Simulation summary

NpK2O2Cl4 (No. 12); r²SCAN+U; mean atomic volume 25.0 Å³ per atom
Fe9ZrSc2 (No. 166); DFT (r2SCAN); mean atomic volume 14.2 Å³ per atom
C11H13N5O4S (No. 2); r²SCAN+rVV10; mean atomic volume 9.3 Å³ per atom
TlHF3 (No. 15); DFT (r2SCAN); mean atomic volume 13.2 Å³ per atom
ordered LaPd2In0.5Ga1.5 (No. 115); DFT (r2SCAN); mean atomic volume 20.4 Å³ per atom
KW2O2Br6 (Immm); r²SCAN+U+rVV10; mean atomic volume 25.2 Å³ per atom
Au5Ca6As (No. 71); DFT (r2SCAN); mean atomic volume 23.5 Å³ per atom
CsGeNbS5 (No. 2); r²SCAN+rVV10; mean atomic volume 26.1 Å³ per atom
TiMoGa6 (P4/mmm); DFT (r2SCAN); mean atomic volume 15.1 Å³ per atom
C9H8AgN5O3S2 (P21); r²SCAN+rVV10; mean atomic volume 10.7 Å³ per atom
AmB2O4Cl (No. 2); DFT (r2SCAN); mean atomic volume 12.9 Å³ per atom
C18H10F4I2OS (No. 2); r²SCAN+rVV10; mean atomic volume 12.4 Å³ per atom